Calculated properties

According to LDA, tetragonal Co4Y4SiGe3 (space group I4mm) (remark: doubtful: it includes the strain energy of another functional's geometry) has an energy of mixing ΔE_mix (reference states: YCoSi and YCoGe, both in space group P4/nmm) of 1.177 meV per atom.